Calculated properties

## HfPt3 in contact with GaN (000-1)
r²SCAN with HSE06 band edges results
remark: this method failed its lab check
barrier height ΦBn: 1.07 eV
barrier height ΦBp: 2.09 eV

## HfRh in contact with InAlP2 (001)
r²SCAN with HSE06 band edges results
remark: this method failed its lab check
barrier height ΦBn: 0.83 eV
barrier height ΦBp: 1.41 eV

## Mo (110)/Ga2O3 (11−20) (corundum type) interface
r²SCAN+rVV10 with HSE06 band edges results
barrier height ΦBn: 0.16 eV

## NiAs in contact with CdTe (001)
r²SCAN with HSE06 band edges results
remark: this method failed a lab check: a barrier's change between two contacts on one III–V crystal; this method failed a lab check: a barrier's change between two nitrides or other such compounds on Si or Ge
barrier height ΦBn: 0.39 eV
barrier height ΦBp: 0.85 eV

## Ni (001)/ZrO2 (110) (polar orthorhombic hafnia type) interface
r²SCAN+rVV10 with HSE06 band edges results
barrier height ΦBn: 2.49 eV
expt.: Ni on ZrO2 (cubic): Schottky barrier for electrons 2.04 eV (single crystal, (001) face, yttria-stabilised, about 0.5 monolayer Al at interface, from gap 5.80 eV minus hole barrier, XPS)

## amorphous Sc0.8Ca0.2O1.4/In2AsP interface
r²SCAN with hybrid band edges results
remark: a learned potential made the glass; this method failed its lab check
conduction band offset ΔEc (positive if lower in In2AsP): 2.957 eV
valence band offset ΔEv (positive if lower in Sc0.8Ca0.2O1.4): 2.17 eV

## Hf5Sn3 in contact with GaN (0001)
r²SCAN with HSE06 band edges results
remark: this method failed its lab check
barrier height ΦBn: -0.12 eV
barrier height ΦBp: 3.27 eV

## V2H in contact with α-Ga2O3 (11-20)
r²SCAN with HSE06 band edges results
remark: this method failed its lab check
barrier height ΦBn: -0.21 eV
barrier height ΦBp: 4.83 eV

## single-layer PtS2 on a Rh (111) electrode
r²SCAN+rVV10 with HSE06 band edges results
remark: this method failed a lab check: a barrier's change between two contacts, against spectra
barrier height ΦBn: 1.28 eV
barrier height ΦBp: 1.37 eV

## P63/mcm Ti5Si3(10-10) on P2/c ZnWO4(110)
r²SCAN+rVV10 with HSE06 band edges results
remark: this method failed a lab check: a barrier's change between two metals on one substrate
barrier height ΦBn: 0.32 eV
barrier height ΦBp: 4.03 eV

## Sc3FeC4 in contact with ZnO (0001)
r²SCAN with HSE06 band edges results
remark: this method failed its lab check
barrier height ΦBn: 0.07 eV
barrier height ΦBp: 2.43 eV

## Hf2Pd in contact with SiGe (110)
r²SCAN with HSE06 band edges results
remark: this method failed its lab check
barrier height ΦBn: 0.48 eV
barrier height ΦBp: 0.56 eV

## Im-3m Cs(100) on P21/c Pb2O3(10-1)
r²SCAN+rVV10 with HSE06 band edges results
remark: this method failed a lab check: a barrier's change between two metals on one substrate
barrier height ΦBn: 0.20 eV
barrier height ΦBp: 1.78 eV

## Co2Si (101) [Pnma] on a CaMg2As2 (0001) [P-3m1] substrate
r²SCAN+rVV10 with HSE06 band edges results
remark: this method failed a lab check: a barrier's change between two metals on one substrate
barrier height ΦBn: 0.54 eV
barrier height ΦBp: 1.31 eV

## Pt in contact with c-BN (001)
r²SCAN with HSE06 band edges results
remark: this method failed its lab check
barrier height ΦBn: 3.32 eV
barrier height ΦBp: 2.46 eV

## W (110)/pseudobrookite-type Ta3N5 (110) interface
r²SCAN+rVV10 with HSE06 band edges results
barrier height ΦBn: 0.30 eV

## ErSi in contact with GaN (000-1)
r²SCAN with HSE06 band edges results
remark: this method failed its lab check; 4f levels left out
barrier height ΦBn: 1.08 eV
barrier height ΦBp: 2.08 eV

## Pt (111)/TiO2 (001) (brookite type) interface
r²SCAN+rVV10 with HSE06 band edges results
barrier height ΦBn: 0.92 eV
expt.: Pt on TiO2: Schottky barrier for electrons 0.7 eV (film, nanostructure, Pt/TiO2 nanodiode in reaction gas, current-voltage)

## Lu3Si5 in contact with Si (001), with S segregated at the interface
r²SCAN with HSE06 band edges results
remark: this method failed its lab check
barrier height ΦBn: 0.01 eV
barrier height ΦBp: 1.11 eV

## Ta (110)/Hf-ended orthorhombic perovskite-type SrHfO3 (010) interface
r²SCAN+rVV10 with HSE06 band edges results
barrier height ΦBn: 1.89 eV

## TiRe (100) [Pm-3m] on a La2O2Te (101) [I4/mmm] substrate
r²SCAN+rVV10 with HSE06 band edges results
remark: this method failed a lab check: a barrier's change between two metals on one substrate
barrier height ΦBn: 1.03 eV
barrier height ΦBp: 1.59 eV

## Ir in contact with 3C-SiC (110)
r²SCAN with HSE06 band edges results
remark: this method failed its lab check
barrier height ΦBn: 0.95 eV
barrier height ΦBp: 1.27 eV
expt.: Ir on SiC (4H): Schottky barrier for electrons 1.35 eV (film, n-type epilayer, C-V)

## Nb3Pb in contact with AlGaN2 (0001)
r²SCAN with HSE06 band edges results
remark: this method failed its lab check
barrier height ΦBn: 1.30 eV
barrier height ΦBp: 2.88 eV

## MoRh3 in contact with InAs (001)
r²SCAN with HSE06 band edges results
remark: this method failed its lab check
barrier height ΦBn: -0.26 eV
barrier height ΦBp: 0.51 eV